## NaErS2 (R-3m), Mg on Na's site
HSE results
remark: further charges may be stable; 4f levels left out
transition level above valence band (+1/0): 3.20 eV
transition level below conduction band (+1/0): 0.05 eV

## K2Cd(SeO3)2 (R-3m), interstitial Cd
r2SCAN with HSE06 band edges results
remark: further charges may be stable
zero phonon line (hole capture at charge 0): 3.11 eV
relaxation energy (hole capture at charge 0): 1.32 eV
mean phonon energy (hole capture at charge 0): 32 meV
lower bound on the Huang Rhys factor (hole capture at charge 0): 40.7
classical barrier to nonradiative capture (hole capture at charge 0): 0.61 eV
emission peak if radiative (hole capture at charge 0): 1.79 eV